Formula, Functional, Remark, Work of separation per unit area [J/m^2]
Ba3As2O8 (01-12) covered by Ta (110), r²SCAN+rVV10, this method failed a lab check: work of separation, 1.15
Bi2TeO5 (100) covered by TaN (11-20) (P-6m2), r²SCAN+rVV10, this method failed a lab check: work of separation, 3.00